First-principles data

| Formula | Symmetry | System | Method | Remark | Result |
|---|---|---|---|---|---|
| CuAu-I ordered InGaAs2 | P-4m2 | Pd on Ga's site, net spin 1 μB at charge 0 and 0 μB at charge -1 | HISS | such values missed their lab check | relaxation energy (charge 0, from the geometry of charge -1) 0.18 eV; Huang Rhys factor (charge 0, from the geometry of charge -1) 18; effective phonon energy (charge 0, along the 0/-1 configuration coordinate) 10 meV; relaxation energy (charge -1, from the geometry of charge 0) 0.14 eV; Huang Rhys factor (charge -1, from the geometry of charge 0) 15; effective phonon energy (charge -1, along the 0/-1 configuration coordinate) 8 meV |
| CoSi2(111) (Si/Co/Si trilayer termination) + 16.4 Br/nm² (adsorbed on the bare surface) | - | reaction Br(g) → Br(surface), periodic surface cell, 1.10 nm² in area | r2SCAN+rVV10 | not checked against measurements; a rebuilt layer, which a real surface needn't reach; r2SCAN+rVV10's magnetism here may be an artefact | mean reaction energy (from zero up to this coverage) -2.40 eV |
| ferroelectric orthorhombic hafnia | - | defect pair of Sr substituting for Hf and Ti substituting for Hf, lowest-energy configuration for each charge state | DD-r2SCAN | the pair may not be bound; not checked against measurements | transition level above valence band (-3/-4) 6.09 eV; pressure coefficient of the transition level's height above the valence band (-3/-4) 28 meV/GPa; pressure coefficient of the transition level's depth below the conduction band (-3/-4) -17 meV/GPa |
| amorphous mixed oxide of indium, gallium and zinc in the atomic proportions 2:3:1 | - | Ga atom (with a share of the trapped electrons; neighbours O at 1.81, 1.91 and 1.95 Å; nearest metal In at 2.57 Å; 3.46 Å from the defect) at interstitial H (charge -1; as a hydroxyl; nearest metals Ga at 2.3 Å, Zn at 2.5 Å, Zn at 2.8 Å, Ga at 2.9 Å and In at 2.9 Å) | DFT-r2SCAN | not checked against measurements; a learned potential made the glass; it may ionize in a larger cell; metals trap two of the electrons, and in HSE06 such forms are almost never as stable as charge +1; without the cell's charged background, about 0.2 eV higher per unit of positive charge; with the core hole its sign may differ | initial-state Ga 1s binding-energy shift (relative to its element's mean in the defect-free film) -0.42 eV; initial-state Ga 1s binding-energy shift (relative to the same atom without the defect) -0.42 eV |
| alpha-quartz silica | P3221 | defect pair of Al substituting for Si and a Li interstitial defect, charge +1, spin 1/2, about C1 symmetry, nucleus: Al with 4 O at 1.67 to 1.82 Å and 1 Li at 2.58 Å, part of the defect, 1.82 Å from the atom with the most spin | DFT-HSE06 | HSE06, which gave the structure, may spread the hole too far; the isotropic part lacks core polarization | principal ²⁷Al hyperfine value (smallest in size) -21.5 MHz; principal ²⁷Al hyperfine value (middle in size) -24.8 MHz; principal ²⁷Al hyperfine value (largest in size) -25.6 MHz |
| amorphous InGaZnO4 of low density (5.24 g/cm³) | - | O atom (neighbours Ga at 1.75 Å (which has 3 O), Ga at 1.90 Å (4 O), Zn at 1.96 Å (4 O); 2.95 Å from the defect) at an O vacancy (charge +2; the missing O was bonded to 2 In and 1 Ga; nearest metals In at 2.4 Å, Ga at 2.5 Å, In at 2.6 Å, Ga at 3.2 Å and In at 3.4 Å), 1 eV broadening, energy scale calibrated to ZnO's measured peak | r2SCAN with half a core hole | such values missed their lab check; a learned potential made the glass | onset of the O K-edge absorption (where the cross-section reaches 0.25 Mb) 531.67 eV; centroid of the O K-edge absorption (over 528 to 548 eV) 539.12 eV; peak energy of the O K-edge absorption (1st of 2 peaks) 533.5 eV; peak energy of the O K-edge absorption (2nd of 2 peaks) 538.8 eV |
| ZnMgSe2 | P-4m2 | As substituting for Zn, ordered alloy | G0W0 from r2SCAN + r2SCAN+rVV10 relaxation energies | the host's gap may be too narrow; not converged with the cell's size; not checked against measurements | transition level above valence band (+1/0) 2.25 eV; transition level above valence band (0/-1) 2.74 eV |
| homogeneous gas-phase protolytic reaction between Ru(OH)2Cl2 and H2O producing Ru(OH)3Cl and HCl | - | - | transition-state theory with Eckart tunneling on CCSD(T)//ωB97X-D3(BJ) | the same calculation in ωB97M-V missed its lab check on rates; overstated, as the saddle lies below the reactants; its basis overbinds saddles with such heavy atoms, so the barrier is probably too low | log10 of the rate constant in cm³ molecule⁻¹ s⁻¹ (100 °C, high-pressure limit) -13.4; log10 of the rate constant in cm³ molecule⁻¹ s⁻¹ (200 °C, high-pressure limit) -13.4; log10 of the rate constant in cm³ molecule⁻¹ s⁻¹ (300 °C, high-pressure limit) -13.4; log10 of the rate constant in cm³ molecule⁻¹ s⁻¹ (400 °C, high-pressure limit) -13.4 |
| rock-salt MgO with 2 Zn for Mg in 16 formula units | - | one quasi-random cell, stress-free, space group Fmmm, pseudocubic axes a ≤ b ≤ c | PBEsol on r2SCAN+rVV10 geometries | this method missed its lab check | optical permittivity along a 3.36; optical permittivity along b 3.36; optical permittivity along c 3.36 |
| 4H-silicon carbide | - | defect pair of antisite Si on the C sublattice and antisite Si on the C sublattice, lowest-energy configuration for each charge state | DD-r2SCAN | not checked against measurements | lowest principal value of the elastic dipole (positive if it expands the crystal) (charge +2, Fermi level at the valence band top) 16.8 eV; middle principal value of the elastic dipole (positive if it expands the crystal) (charge +2, Fermi level at the valence band top) 46.9 eV; highest principal value of the elastic dipole (positive if it expands the crystal) (charge +2, Fermi level at the valence band top) 53.9 eV |
| oxidation of the In–P bond in the InP cluster model In(OH)2(H2O)-PH2 by H2O2 in aqueous solution | - | 3 additional explicit water molecules, 1 M etchant, stepwise oxidation | ωB97M-V/SMD//B3LYP-D4 | this method missed its lab check; B3LYP-D4 and ωB97M-V disagree, so the saddle may be misplaced; probably too high, as this functional overestimates saddles with a long O-O bond; the metal has fewer neighbors than in many solids, so may react far more easily than its film; the metal may hold too few waters; ωB97M-V's barriers on metals are below measured ones | log10 of the Eyring rate per bond in s⁻¹ (25 °C, 1 mol/L of etchant) -9.0 |
| bare (100)-oriented copper surface | - | surface Cu atom (bonded to 8 Cu, and to C and Mo of the adsorbate; 0.1 Å above the adsorbate-free surface's top heavy atom; one of 4 alike) beside reacted Mo(CO)6 (split into C5MoO5 (on Cu) and CO (on Cu)), 0.99 nm⁻² coverage | r2SCAN ΔSCF on r2SCAN+rVV10 geometries | its lab check passed, but had no case like this; other products may be lower | core-level Cu 2p3/2 binding energy (from the Fermi level, calibrated to one measured line) 932.79 eV; core-level Cu 2p3/2 binding-energy shift (relative to the substrate's own line) -0.01 eV; initial-state part of the Cu 2p3/2 shift (relative to the substrate's own line) -0.12 eV; final-state (screening) part of the Cu 2p3/2 shift (relative to the substrate's own line) 0.11 eV |
| rock-salt ZnO with 4 Be for Zn in 16 formula units | - | one quasi-random cell, stress-free, space group P1, pseudocubic axes a ≤ b ≤ c | DFT-PBEsol | not checked against measurements; the rock-salt cell is probably only metastable; the rock-salt cell is far from its ideal form; functionals give different forms of the rock-salt cell | lattice constant a 4.076 Å; lattice constant b 4.225 Å; lattice constant c 4.744 Å; volume per formula unit 20.42 Å³; largest deviation of a cell angle from 90° 1.3 degrees |
| vacant O site near the amorphous SiO2/monolayer MoS2 interface | - | 5.5 Å from interface 2 in a-SiO2, coordinated by 2 Si | HISS | one site in one model; shallow levels aren't counted | stable charge across the gap of monolayer MoS2 0.00 e |
| bixbyite dysprosia | - | Sr substituting for Dy, at the 8a Wyckoff position with 6 O nearest neighbours, average distance 2.28 Å | r2SCAN with HSE06 band edges + a polaron self-interaction correction | a charge may not be stable; the host's gap may be too narrow; the carriers probably lie mostly on the host's atoms; this method missed its lab check; 4f levels left out | transition level above valence band (0/-1) 0.98 eV; transition level below conduction band (0/-1) 4.47 eV |
| HZO | Pc | defect pair of Al substituting for Hf and Al substituting for Hf, polar orthorhombic phase, Hf and Zr in alternate (001) planes, charge -1, spin 1/2, about C1 symmetry, nucleus: Al with 6 O at 1.86 to 2.03 Å, part of the defect, 1.86 Å from the atom with the most spin | DFT-HSE06 | this charge is never the stable one; the isotropic part lacks core polarization | isotropic ²⁷Al hyperfine coupling a -30.8 MHz; axial ²⁷Al hyperfine coupling b (A∥ = a + 2b) 1.34 MHz |
| Bi3SbTe6 | R-3m | Si interstitial defect, ordered alloy | DD-RSH-CAM | - | distance from the Si atom to its nearest neighbour, Te (charge +4) 2.49 Å; distance from the Si atom to its nearest neighbour, Te (charge +2) 2.84 Å |
| hydroxylated α-Al2O3(0001), with 15.3 bridging OH per nm² | - | reaction Co(CO)3(NO) → Co(CO)2(NO)* + CO (neutral ligand's displacement), 1.37 nm² cell | transition-state theory on ωB97M-V//r2SCAN+rVV10 | not checked against measurements; its electronic state is in doubt | log10 of the rate of crossing the barrier in s⁻¹ (from the gas at 1 Torr, per free site, 100 °C) -8.1; log10 of the rate of crossing the barrier in s⁻¹ (from the gas at 1 Torr, per free site, 200 °C) -6.0; log10 of the rate of crossing the barrier in s⁻¹ (from the gas at 1 Torr, per free site, 300 °C) -4.6; log10 of the rate of crossing the barrier in s⁻¹ (from the gas at 1 Torr, per free site, 400 °C) -3.6; log10 of the rate constant of crossing the barrier in s⁻¹ (from the adsorbed state, 100 °C) -2.3; log10 of the rate constant of crossing the barrier in s⁻¹ (from the adsorbed state, 200 °C) 1.0 |
| amorphous Ga-Zn oxide (Ga:Zn = 1:1) | - | O atom (bonded to 2 Ga and 1 Zn; 3.00 Å from the defect) at interstitial H (charge +1; as a hydroxyl; nearest metals Ga at 2.4 Å, Ga at 2.4 Å, Zn at 2.5 Å, Zn at 2.6 Å and Zn at 2.9 Å) | HSE06 on r2SCAN geometries | such values missed their lab check; a learned potential made the glass | quadrupole coupling C_Q of ¹⁷O -5.71 MHz |
| surface step SiIN(C(CH3)(NCH3))(CH3)* → SiN(C(CH3)(NCH3))(CH3)* + I* on the Sc/Si-terminated ScSi(010) surface (axes c < a < b) | - | - | harmonic transition-state theory on optB88-vdW//rev-vdW-DF2 | the same calculation in rev-vdW-DF2 missed its lab check on barriers | log10 of the forward rate constant in s⁻¹ (200 °C) 12.4; log10 of the forward rate constant in s⁻¹ (300 °C) 12.4; log10 of the forward rate constant in s⁻¹ (400 °C) 12.4; log10 of the backward rate constant in s⁻¹ (300 °C, per site at unit coverages) 0.8 |
| β-phase Si3N4 (10-10) surface with areal densities of 4.5 NH2/nm² and 4.5 NH/nm² | - | band of the wag of NH2 bonded to Si (the higher in wavenumber of 2 such; one mode per cell) at the reacting site after the step N-H* + HfCl4 → N-HfCl3* + HCl, computational cell 1.3 nm² in area | r2SCAN+rVV10 | not checked against measurements; the product may have lower forms | infrared intensity (per cell, field normal to the surface) 37 km/mol |
| aluminum nitride | - | defect pair of O substituting for N and O substituting for N, C1 geometry, q = -2 | PBEsol at r2SCAN's lattice | - | bond length O-Al (the shortest at the defect) 1.734 Å; mean distance from O to 2 Al neighbours (for the defect's O with the longer distance to its nearest Al) 1.771 Å |
| gas-phase ligand exchange via proton transfer PtF6 + (CH3)3CNH2 → Pt((CH3)3CNH)F5 + HF | - | - | ωB97X-D3(BJ) | - | Pt-F distance (reacting bond in the first reactant) 1.82 Å; Pt-F Mayer bond order (reacting bond in the first reactant) 0.93; Hirshfeld charge on the Pt in the first reactant 1.05 e; H-N distance (reacting bond in the second reactant) 1.02 Å; H-N Mayer bond order (reacting bond in the second reactant) 0.99 |
| gaseous Ir(SiH3)(CO)3 | - | name: tricarbonyl(silyl)iridium | G0W0@ωB97X-D3(BJ)//ωB97X-D3(BJ) | not checked against measurements | binding energy of occupied level 1 (counted from the highest, with levels of like energy grouped) 8.6 eV; binding energy of occupied level 2 (counted from the highest, with levels of like energy grouped) 9.4 eV; binding energy of occupied level 3 (counted from the highest, with levels of like energy grouped) 9.8 eV; binding energy of occupied level 4 (counted from the highest, with levels of like energy grouped) 9.9 eV; binding energy of occupied level 5 (counted from the highest, with levels of like energy grouped) 10.7 eV; binding energy of occupied level 6 (counted from the highest, with levels of like energy grouped) 12.1 eV |
| OH-terminated m-ZrO2(001) (7.5 bridging OH nm⁻²) | - | surface Zr atom (bonded to 6 O, and to N of the adsorbate; 1.0 Å below the adsorbate-free surface's top heavy atom) beside the adsorbed product of the step O-H* + ZrCp(NMe2)3 → O-Zr(C5H5)(NMe2)2* + HNMe2, 0.93 nm⁻² coverage | HSE06 ΔSCF on r2SCAN+rVV10 geometries | its lab check passed, but had no case like this; the product may have lower forms; less sure for a transition metal in a compound | core-level Zr 3d5/2 binding-energy shift (relative to the substrate's own line) -0.08 eV |
| NbOI2-structured monolayer NbOBr2 | - | -1% in-plane biaxial strain, relaxed starting from a polar phase | DFT-PBEsol | the same calculation in r2SCAN+rVV10 missed its lab check | polar displacement of the metals along the metal-oxygen chain axis 0.049 Å |
| tantalum nitride | P-6m2 | (10-10) cleavage through a layer of substitutional Ru on Ta sites, WC-type, Ru at 2.95 atoms/nm² (1 per 4 primitive cells of the plane), neutral cell, cleavage between planes 1.70 Å apart, N outermost on one fracture face and Ta on the other | DFT-r2SCAN | r2SCAN probably overstates the clean faces' magnetism | largest atomic magnetic moment (at a rigid opening of 0.65 Å) 0.57 μB; largest atomic magnetic moment (at a rigid opening of 0.9 Å) 0.79 μB; largest atomic magnetic moment (at a rigid opening of 1.4 Å) 0.88 μB; largest atomic magnetic moment (at a rigid opening of 2.2 Å) 1.10 μB; largest atomic magnetic moment (rigidly separated, far apart) 1.05 μB |
| V_O–H complex near the o-Hf0.5Zr0.5O2(100)/a-SiO2 interface | - | located 1.8 Å inside the orthorhombic Hf0.5Zr0.5O2 layer from interface 2 | DFT-HSE06 | one site in one model; the passivant doesn't stay bonded at the defect; its depth differs with its charge; not checked against measurements | passivation reaction energy (negative if exothermic) exchanging atoms with H2 molecules (Fermi level at mid-gap of orthorhombic Hf0.5Zr0.5O2) -0.89 eV |
| Ce-doped polar orthorhombic Hf0.5Zr0.5O2 (Pca2₁) with Ce on 12.5% of cation sites | - | in-plane lattice fixed to the polar phase's (111) plane at -2% biaxial strain, most stable orientation of this phase, one Hf14Zr14Ce4O64 special quasirandom structure | DFT-PBEsol | not checked against measurements | shortest edge of the pseudocubic cell 5.068 Å; middle edge of the pseudocubic cell 5.092 Å; longest edge of the pseudocubic cell 5.225 Å |
| clean C54 TiSi2(001) surface | - | surface Ti atom (bonded to 8 Si, and to Se of the adsorbate; level with the adsorbate-free surface's top heavy atom) beside intact adsorbed H2Se, 0.64 nm⁻² coverage | PBEsol ΔSCF on r2SCAN+rVV10 geometries | its lab check passed, but had no case like this; the thin slab distorts; the surface is metastable, as it has a lower form; its calibration, in a metal, may not carry over; at best metastable, as a reacted form is lower | core-level Ti 2p3/2 binding energy (from the Fermi level, calibrated to one measured line) 453.80 eV |
| Si(100)-2×1 surface saturated with H–Si–Si–OH dimers, all oriented the same way within a row | - | C atom (in a molecule with no bond to the surface; bonded to 3 H and N; one of 6 alike) of intact adsorbed HfCp(NMe2)3, 0.85 nm⁻² coverage | PBEsol ΔSCF on r2SCAN+rVV10 geometries | its lab check passed, but had no case like this; the surface is metastable, as it has a lower form | core-level C 1s binding energy (from the vacuum level of the adsorbate-free surface, calibrated to one measured line) 290.34 eV |
| amorphous mixed oxide of indium, gallium and zinc in the atomic proportions 3:1:1 | - | In atom (neighbours O at 2.00, 2.03, 2.05 and 2.12 Å; nearest metal Ga at 3.13 Å; 2.39 Å from the defect) at an O vacancy (charge +2; the missing O was bonded to 3 In and 1 Zn; nearest metals Zn at 2.1 Å, In at 2.3 Å, In at 2.4 Å, In at 2.6 Å and Ga at 3.8 Å) | LAK ΔSCF on r2SCAN geometries | not checked against measurements; a learned potential made the glass; without the cell's charged background, about 0.2 eV higher per unit of positive charge | core-level In 3d binding-energy shift (relative to its element's mean in the defect-free film) 0.84 eV |